r²SCAN gives NaIr<sub>2</sub>B<sub>2</sub> (I4/mmm) a formation energy of -0.3 eV per atom.

HSE06 gives Mg<sub>7</sub>Ge<sub>2</sub>Bi<sub>2</sub> (Fd-3m) a formation energy of -0.2 eV per atom.

r2SCAN+rVV10 predicts that LiAlSiS<sub>4</sub> (Pc) has a formation energy of -1.1 eV per atom.

r²SCAN gives Ni<sub>4</sub>O<sub>5</sub> (I4/m) a formation energy of -1.0 eV per atom.

r2SCAN+rVV10 gives GeSe (Pnnm) a formation energy of -0.2 eV per atom. Experimentally, GeSe (Pnma) has a formation enthalpy of -50.3 kJ/mol (298.15 K).

r²SCAN gives NaMnB<sub>4</sub> (Pbam) a formation energy of -0.1 eV per atom.

r²SCAN gives BaTeF (P4/nmm) a formation energy of -2.7 eV per atom.

r²SCAN predicts that HfTi<sub>5</sub>O<sub>6</sub> (P-62m) has a formation energy of -2.8 eV per atom.

r²SCAN gives zincblende BeTe a formation energy of -0.5 eV per atom.

r²SCAN gives RuNbN (P4/nmm) a formation energy of -0.7 eV per atom.

r²SCAN predicts that PbC2NH8I2Br (P1) has a formation energy of -0.4 eV per atom.

r2SCAN+rVV10 predicts that TlNdS2 (R-3m) has a formation energy of -1.7 eV per atom.

r²SCAN gives CuZn<sub>2</sub>AlSe<sub>4</sub> (I-42m) a formation energy of -0.8 eV per atom.

PBEsol gives TaCrGe (P-62m) a formation energy of -0.3 eV per atom.

vdW-DF-cx gives beta-Hg (I4/mmm) a formation energy of 0.0 eV per atom.

r2SCAN+U predicts that Ti<sub>2</sub>O<sub>3</sub> (Pbca) has a formation energy of -3.1 eV per atom. Measurements on Ti2O3 (R-3c) find a formation enthalpy of -1521.6 kJ/mol (298 K).

r²SCAN predicts that Re<sub>3</sub>Ni (Pm-3m) has a formation energy of 0.0 eV per atom.

r2SCAN+U gives RhVO4 (I41md) a formation energy of -1.8 eV per atom.

r²SCAN predicts that Fe3Ge4Sb3 (Im-3m) has a formation energy of 0.2 eV per atom.

r²SCAN gives CaCu<sub>2</sub>Ga (P6<sub>3</sub>/mmc) a formation energy of -0.3 eV per atom.

r²SCAN gives CuZnS<sub>2</sub> (R3m) a formation energy of -0.6 eV per atom.

r2SCANh gives ScSbS3 (R3c) a formation energy of -1.2 eV per atom.

r²SCAN predicts that HfTaC<sub>2</sub> (I4<sub>1</sub>/amd) has a formation energy of -0.9 eV per atom.

r2SCAN+rVV10 predicts that w-BN has a formation energy of -1.4 eV per atom. Measurements on it find a formation enthalpy of -262 kJ/mol, or -1.36 eV/atom (w-BN (wurtzitic), 298 K, derived from measured w-BN to h-BN transformation enthalpy, differential scanning calorimetry).

r²SCAN gives V<sub>2</sub>Mn<sub>3</sub>Fe<sub>4</sub>Si<sub>3</sub> (P-3m1) a formation energy of -0.3 eV per atom.

r²SCAN predicts that TaNiOs (Pnma) has a formation energy of -0.3 eV per atom.

r2SCANh gives Ni5MnTi2O12 (R3) a formation energy of -2.0 eV per atom.

r2SCAN+rVV10 gives rhombohedral Sb<sub>2</sub>Se<sub>3</sub> a formation energy of -0.3 eV per atom. As measured, Sb2Se3 (orthorhombic, Pnma) has a formation enthalpy of -127 kJ/mol.

rev-vdW-DF2 predicts that ZnMoN<sub>2</sub> (R3m) has a formation energy of -0.4 eV per atom.

HSE06 gives Cu<sub>2</sub>S (Cmcm) a formation energy of -0.3 eV per atom. In the lab, Cu2S (chalcocite, P21/c) shows a formation enthalpy of -80 kJ/mol, or -0.276 eV/atom (298 K).

HSE06+D3 gives CdAl<sub>2</sub>Te<sub>4</sub> (R-3m) a formation energy of -0.4 eV per atom.

HSE06 predicts that Th<sub>2</sub>GeO<sub>6</sub> (Ccce) has a formation energy of -3.2 eV per atom.